adsorbed Mo atom on the mixed Mo/Si termination of C11b MoSi2(110), ideal cut by PBEsol + transition-state theory with r2SCAN vibrations (remark: the same calculation in r2SCAN missed its lab check on pure metals' adatoms; its lowest form is Mo on Si's site plus Si adatom; this ideal face wouldn't be stable in equilibrium) → log10 D_defect (cm²/s) at 300 °C, ⊥ [-110] -17.5
Ni2Si (dinickel silicide) in Pnma, Ni self-interstitial by PBEsol + transition-state theory with r2SCAN vibrations (remark: the same calculation in r2SCAN missed its lab check on diffusion in compounds) → log10 of the defect diffusion coefficient along the b axis in cm²/s at 300 °C -4.9
WSi2 (tungsten disilicide) in I4/mmm, Si self-interstitial by r2SCAN + transition-state theory with r2SCAN vibrations (remark: this method missed its lab check on diffusion in compounds) → log10 of the defect diffusivity in the basal plane in cm²/s at 300 °C -6.0
Si vacancy at the Pd-terminated Pd2Si(11-20) surface (Fe2P structure), ideal cut, lowest-energy termination by PBEsol + transition-state theory with r2SCAN vibrations (remark: the same calculation in r2SCAN missed its lab check on pure metals' adatoms; its lowest form is Pd vacancy plus Pd on Si's site; the vibrations may not be converged with the k-points; a lower path may exist; this ideal face wouldn't be stable in equilibrium; the crystal distorts easily, so it may depend on the cell; may be far off, as the crystal is nearly unstable) → log10 D_defect (cm²/s) at 300 °C, ⊥ [001] -10.8, log10 of the surface mass-transport diffusivity δD (cm³/s) at 100 °C across [001], stoichiometric crystal -43.3, log10 of the surface mass-transport diffusivity δD (cm³/s) at 300 °C across [001], stoichiometric crystal -32.6, log10 of the surface mass-transport diffusivity δD (cm³/s) at 400 °C across [001], stoichiometric crystal -29.6
the Pt vacancy on Si-terminated I4/mmm Pt2Si(110), ideal cut, lowest-energy termination by RPBE + transition-state theory with r2SCAN vibrations (remark: the same calculation in r2SCAN missed its lab check on pure metals' adatoms; may not be converged with the cell's size) → log10 D_defect (cm²/s) at 300 °C, ⊥ [-110] -11.5, log10 of the surface mass-transport diffusivity δD (cm³/s) at 100 °C across [-110], stoichiometric crystal -30.8, log10 of the surface mass-transport diffusivity δD (cm³/s) at 300 °C across [-110], stoichiometric crystal -23.6, log10 of the surface mass-transport diffusivity δD (cm³/s) at 400 °C across [-110], stoichiometric crystal -21.6